{"compound": "H2STh", "space_group": "Pmmn", "method": "r2SCAN", "hole effective mass along the c axis [m0]": 0.31, "mh* (∥ b) [m0]": 0.91, "mh* along a [m0]": 2.8}